Calculated properties

non-crystalline 32.9In2O3-37.8ZnO-22.4WO3-7Ga2O3 (mol%) by r²SCAN (remark: a learned potential made the glass) → ε_s 16.4
non-crystalline 72.6SiO2-15.3B2O3-12.1Al2O3 (mol%) by r2SCAN with HSE06's shift (remark: a learned potential made the glass) → theoretical Tauc gap 7.35 eV, refractive index at 633 nm 1.498